Calculated properties

With r2SCAN, we obtain for LiPdCu (space group P3m1) a formation energy from the elements of -0.24 eV per atom.
With r2SCAN, we obtain for Sc3CoRu2 (space group #65) a net magnetic moment μ of 0.00 μ_B/atom.
Calculations on v_N (q = 0) in Zr6N5 (space group #12) with r2SCAN yield a change in total cell magnetization due to one vacancy of 0.00 μ_B.
Calculations on the (116) face of Ni7SnP2 (space group #139) with RPBE yield a DFT-RPBE adsorption energy Ead of molecularly adsorbed CO of -1.75 eV.
With r²SCAN+rVV10, we obtain for CrNbSe4S (space group #11) (remark: the magnetic order is undecided) a net magnetic moment μ of 0.41 μ_B/atom.
Calculations on the (101) surface of AuRuTe4 (space group P2/m) with r2SCAN yield a surface energy of 0.51 J/m2.
With G0W0@r²SCAN, we obtain for In2GeTe (space group #122) (start: r²SCAN) a G0W0-corrected r2SCAN minimum direct band gap of 0.44 eV and a ΔEg (direct minus fundamental, G0W0 from r²SCAN) of 0.00 eV.
Calculations on AgPtTeO6 (space group C2/c) with r2SCAN yield a largest site-resolved magnetic moment of 0.37 μ_B and a saturation magnetic polarisation Js of 0.00 T.
With r2SCAN, we obtain for calcite-type gallium borate a high-frequency dielectric constant ε∞ (r2SCAN) of 3.46.
Calculations on Mn5Pd (space group #65) with r2SCAN yield a surface energy γ of the lowest-energy face in its most stable termination of 1.53 J/m2 and a Φ (lowest-energy face, lowest-energy termination) of 3.87 eV.
With r²SCAN+rVV10, we obtain for LaCr4N4 (space group #87) a net magnetic moment μ of 0.00 μ_B/atom.
When YNiO3 (P21/c) is measured, the ordered moment is 0.7 μB (monoclinic perovskite, for Ni, Ni4+ site of charge-disproportionated structure). With r²SCAN+U, we obtain for YNiO3 (space group P21/c) a largest site-resolved magnetic moment of 1.48 μ_B, a saturation magnetic polarisation Js of 0.22 T and an energy gain of the FM state over the most stable alternative spin configuration of 29 meV per magnetic atom.
Calculations on NbAl31Sb8As24 (space group #160) with HSE06 yield a theoretical VBM–CBM gap of 0.95 eV.
With HSE06, we obtain for Sr7W4O19 (space group #12) a formation energy from the elements of -2.73 eV per atom.
Calculations on GdNb2O6 (space group #2) with r²SCAN+rVV10 yield a largest site-resolved magnetic moment of 6.86 μ_B and a saturation magnetic polarisation Js of 0.00 T.
With r2SCAN, we obtain for the (010) face of Sc3Ge4 (space group #63) (remark: on (010), N next to Sc, H to Ge) a dissociative chemisorption energy of NH3 with fragments on neighbouring sites at the r²SCAN level of -1.12 eV.